First-principles data

Rh (Fm-3m, no. 225), free-standing (100) slab, 0.76 nm thick,, 4 layers of atoms, upper face decorated with ordered fluorine adatoms (6.9 nm⁻²), J ∥ [001], T = 300 K / RPBE on rescaled r2SCAN geometries (remark: not checked against measurements; functionals differ widely on its moments) / ballistic conductance per unit width G/W: 14.9 G₀/nm / ballistic Landauer conductance per cross-sectional area G/A: 1.50 ×10¹⁵ S/m² / area-normalized ballistic conductance relative to bulk: 0.642 / electrical conductivity normalized to the bulk value for the same constant relaxation time: 0.374 / ballistic conductance normalised by that of the bare film for the same transport direction: 0.719
copper (110) surface, bare before adsorption, with 2.8 × 10¹⁴ Br atoms/cm² adsorbed, removal of one surface atom as Cu(g), 0.72 nm² supercell / RPBE//r2SCAN+rVV10 (remark: not checked against measurements; an upper bound) / energy required for removal at the least strongly held site found, any ligands being taken from the surface: 3.30 eV